Simulation summary

We ran rev-vdW-DF2 on a single Zr-for-Mo substitution 3.1 Å under the terminating Si plane of tetragonal MoSi2(112) (remark: this method missed its lab check on pure metals) and found that its formation energy of substitutional Zr on the Mo site (referenced to the elemental solids) is 0.61 eV and its seg. energy (ref. like site at depth 5.0 Å, negative favors this site) is -0.44 eV.
When Zn substituting for one Ta atom in the first layer of the Ta(110) surface is calculated with r2SCAN+rVV10 on rescaled rev-vdW-DF2 geometries (remark: the same calculation in rev-vdW-DF2 missed its lab check on pure metals), the formation energy of substitutional Zn on the Ta site (referenced to the elemental solids) is -0.34 eV and the seg. energy (ref. like site at depth 4.6 Å, negative favors this site) is -0.69 eV.